Calculated properties

We ran DFT-PBEsol on ScInAlN3 (Cm, #8) and found that its average distance d_avg from Al to the 4 nearest atoms is 1.925 angstrom.

When ordered In0.5Al0.5S0.75Se0.25 (Pm, #6) is calculated with DFT-PBEsol, the average distance d_avg from Al to the 4 nearest atoms is 2.422 angstrom.

When ordered In0.25Al0.75As0.25P0.25Sb0.5 (Cm, #8) is calculated with DFT-PBEsol, the average distance d_avg from Al to the 4 nearest atoms is 2.563 angstrom.

When AlGa3Te2Se2 (Cm) is calculated with PBE+D3(BJ), the average distance d_avg from Al to the 4 nearest atoms is 2.531 angstrom and the average distance d_avg from Ga to the 4 nearest atoms is 2.562 angstrom.

We ran DFT-PBE on In2AlN3 (Cm, #8) and found that its average distance d_avg from Al to the 4 nearest atoms is 1.942 angstrom.

We ran DFT (r2SCAN) on ordered Ga0.2Al0.6In0.2Sb (Cm, #8) and found that its average distance d_avg from Al to the 4 nearest atoms is 2.683 angstrom and its average distance d_avg from In to the 4 nearest atoms is 2.812 angstrom.

We ran DFT-PBEsol on ordered Al0.25In0.75P0.5As0.5 (Fmm2, #42) and found that its average distance d_avg from Al to the 4 nearest atoms is 2.422 angstrom.

When ScAl2InO6 (Cm, #8) is calculated with DFT (r2SCAN), the average distance d_avg from Al to the 4 nearest atoms is 1.864 angstrom and the average distance d_avg from In to the 4 nearest atoms is 2.115 angstrom.

We ran DFT-PBE on AlGa2P3 (Cmc2_1, #36) and found that its average distance d_avg from Al to the 4 nearest atoms is 2.380 angstrom.

When ordered In0.5Ga0.25Sc0.125Al0.125N (C2, #5) is calculated with DFT-PBE, the average distance d_avg from Al to the 4 nearest atoms is 1.935 angstrom and the average distance d_avg from Sc to the 4 nearest atoms is 2.079 angstrom.

We ran DFT (r2SCAN) on ordered In0.5Al0.5P0.75As0.25 (Cm, #8) and found that its average distance d_avg from Al to the 4 nearest atoms is 2.400 angstrom.

We ran DFT-PBEsol on ordered PbAl1.5Ga0.5O4 (P1, #1) and found that its average distance d_avg from Al to the 4 nearest atoms is 1.767 angstrom.

When ordered Al0.25In0.75As0.5Sb0.5 (Fmm2, #42) is calculated with DFT-PBEsol, the average distance d_avg from Al to the 4 nearest atoms is 2.571 angstrom.

We ran DFT-PBE on ordered In0.5Al0.5N (Pm, #6) and found that its average distance d_avg from Al to the 4 nearest atoms is 1.959 angstrom.

When Al2GaP3 (Cmc21) is calculated with DFT-PBE, the average distance d_avg from Al to the 4 nearest atoms is 2.383 angstrom.

When AlIn3Ga2As6 (P1, #1) is calculated with DFT-PBEsol, the average distance d_avg from Al to the 4 nearest atoms is 2.481 angstrom.

We ran DFT-PBEsol on ordered In0.4Al0.2Ga0.4As (P1, #1) and found that its average distance d_avg from Al to the 4 nearest atoms is 2.465 angstrom.

We ran DFT-PBE on GaSc2AlB2N6 (Cm) and found that its average distance d_avg from Al to the 4 nearest atoms is 1.919 angstrom and its average distance d_avg from Sc to the 4 nearest atoms is 2.094 angstrom.

When In4AlGaP4As2 (C222, #21) is calculated with DFT-PBEsol, the average distance d_avg from Al to the 4 nearest atoms is 2.408 angstrom.

When AlGa5As2Sb4 (C222) is calculated with DFT (LDA), the average distance d_avg from Al to the 4 nearest atoms is 2.612 angstrom.

We ran DFT-PBEsol on Al3InP2As2 (Fmm2) and found that its average distance d_avg from Al to the 4 nearest atoms is 2.418 angstrom.

When Al2GaSb3 (Cc, #9) is calculated with DFT (r2SCAN), the average distance d_avg from Al to the 4 nearest atoms is 2.675 angstrom.

When InGaScAlO6 (Cm, #8) is calculated with DFT-PBE, the average distance d_avg from Al to the 4 nearest atoms is 1.838 angstrom and the average distance d_avg from Sc to the 4 nearest atoms is 1.959 angstrom.

We ran DFT-PBE on In2GaScAl2N6 (Cm, #8) and found that its average distance d_avg from Al to the 4 nearest atoms is 1.936 angstrom and its average distance d_avg from Sc to the 4 nearest atoms is 2.145 angstrom.